Calculated properties

- potassium cobalt sulfide (KCoS2) (space group P6_3/mmc, no. 194), (10-12) surface, spin polarisation off: r²SCAN+rVV10 IP 3.98 eV
- Ba3S2F2 (space group R-3m, no. 166): r²SCAN+rVV10 mass per unit volume 4.53 g/cc, energy relative to the most stable decomposition products 14 meV per atom, cohesive energy 5.28 eV atom⁻¹
- 4H polytype of SiC containing 10^18.5 Ga dopant atoms/cm³ after growth at 1525 °C in a 10^0 bar hydrogen ambient with anion share 0.8: VASP (PBEsol with hybrid band edges) (remark: hydrogen from H2 or its compound with the anion, whichever gives it the lower chemical potential; in holes, at the solubility limit) log10 of the doping limit in cm⁻³ 15.02
- LiY2Ru (space group Amm2): r²SCAN+rVV10 E_f -0.05 eV atom⁻¹
- CN|Si2Ge1|H with 20×10¹² holes per cm²: our DFT code (LDA, charged gate) Stark shift ΔE_g -79 meV
- PuNi3-type GdCo3: r2SCAN computed E_g 0.00 eV
- intermetallic HfIrPd2 (space group P4/mmm, no. 123): r2SCAN net magnetic moment μ 0.00 μ_B/atom
- surface of HO–Si(CH2)–O–Si–CCH dimers: PBE destabilisation due to strain and steric congestion 1.12 eV per dimer
- B19 WIr(0 1 1): r2SCAN surface energy per unit area 3.08 J m-2
- calcium beryllium zinc arsenide (Ca3Be4Zn2As6) (space group C2/c, no. 15): r²SCAN+rVV10 E_f -0.77 eV atom⁻¹
- B-substituted siliceous LAU with 4 Ge and charge-compensating Cu: our DFT code (PBE-D3) CO binding strength 190 kJ/mol, CO2 binding strength 45.3 kJ/mol, volumetric mass density 2.41 g/cc, D_f 3.4 Å
- 750 °C-annealed GeO2 with a SnO2 content of 35% and gallium doping of 10^15 cm⁻³ (growth conditions: 800 °C, anion share 1, 10^−1 bar hydrogen): VASP (PBEsol) (remark: hydrogen from H2 or its compound with the anion, whichever gives it the lower chemical potential; an upper limit) log₁₀(compensating charge density/cm⁻³) 12
- SnS doped to 10^20.02 cm⁻³ with sodium and grown at 600 °C with the anion chemical potential a fraction 0.9 of the way from the anion-poor to the anion-rich limit: HSE (33% exact exchange) acceptor ionization energy 0.00140 eV
- Gd3O4F (space group I-4m2, no. 119): r2SCAN (remark: the magnetic order is undecided) net magnetic moment μ 0.88 μ_B/atom
- Heusler ScNi2Ga, neutral Ni-site vacancy, Ni-rich growth conditions: r2SCAN formation energy E_f 0.18 eV
- tungsten zinc carbide (W5Zn2C4) (space group R3m, no. 160): r2SCAN mass per unit volume 14.10 g/cc, cohesive energy 6.71 eV atom⁻¹, electronic density of states at the Fermi level N(E_F) 0.159 per eV per atom
- NdNiRuAsP (space group P4/nmm): r2SCAN average volume per atom 16.4 A^3/atom
- strontium scandium aluminum oxide (Sr2ScAlO5) (space group Ima2, no. 46): r²SCAN+rVV10 mass per unit volume 4.44 g/cc, cohesive energy 6.36 eV atom⁻¹
- WOSe3(0 0 1) (space group P2/c, no. 13), another termination: r²SCAN+rVV10 surface energy per unit area 0.37 J m-2
- intermetallic Hf2TcPd(1 1 1) (space group Fm-3m, no. 225): r²SCAN+rVV10 work function Φ 3.80 eV
- intermetallic Ca2SmRh2 (space group C2/m, no. 12): PBEsol average volume per atom 24.1 A^3/atom
- ThTe (space group Pm-3m): r²SCAN+rVV10 mass per unit volume 10.50 g/cc, energy relative to the most stable decomposition products -93 meV per atom, cohesive energy 5.71 eV atom⁻¹, electronic density of states at the Fermi level N(E_F) 0.42 per eV per atom [experimental value: density = 10.63 g/cm³ (CsCl type, X-ray density)]
- intermetallic TaPt (space group Cmcm, no. 63): PBE mass per unit volume 18.51 g/cc, energy relative to the most stable decomposition products 84 meV per atom, cohesive energy 7.39 eV atom⁻¹, electronic density of states at the Fermi level N(E_F) 1.00 per eV per atom
- intermetallic ErScRu2(1 1 0) (space group P4/mmm, no. 123): PET-MAD, on a structure that it relaxed and DFT didn't MLIP adsorption energy E_ads of N at the MLIP-relaxed geometry -1.52 eV